Computed values

PBEsol + defect scattering theory gives dipalladium silicide (Pd₂Si) [P-62m] (remark: not checked against measurements; this defect holds the excess only above a site fraction of about 1e-04 at 400 °C; the crystal distorts easily, so it may depend on the cell; may not be converged with the cell's size; a host atom left its site as it relaxed; may depend on the cell's size) a specific residual resistivity of excess Pd accommodated as Pd_Si antisites on 2c sites (dilute limit) of 58.1 micro-ohm cm.